Calculated properties

MACE-MPA-0 (machine-learned potential) run on Cd2OSe (Cmc2_1) finished: volume = 21.0 Å³/atom
r2SCAN+D3(BJ)-ATM run on Ru4MoHf5 (P4/mmm) (remark: doubtful: it includes the strain energy of another functional's geometry) finished: energy of formation = -0.69 eV/atom
r2SCAN+rVV10 run on Mo2SeTe3 (P1), Se-site P (P_Se) (site 1 of 2), 1 out of 4 finished: substitution energy = 1.13 eV
HSEsol run on GaInSc2O6 (R3), neutral In vacancy (V_In), 40 atoms/cell finished: calculated widest gap near the Fermi level = 2.802 eV, calculated gap between filled and empty levels = 1.877 eV, net spin moment of the cell = 3 μB, largest spin moment on one atom = 0.583 μB